Crystal, Space group, System, Functional, Result
orthorhombic ordered Cs0.5Rb0.5AuSe, "Amm2, #38", -, PET-MAD-S 1.6 (machine-learned potential), volume 35.0 A^3/atom
orthorhombic ordered Hg0.25Zn0.75Se0.25Te0.75, "Amm2, #38", -, r2SCAN+D4, electron band mass 0.10 mₑ
tetragonal GdIr2Ga2, "I4/mmm, #139", +2% uniaxial strain along [001], PBEsol+SOC, magnetic moment 1.41 μB per atom
monoclinic YLuO4, "C2/m, #12", -, r²SCAN, volume 12.5 A^3/atom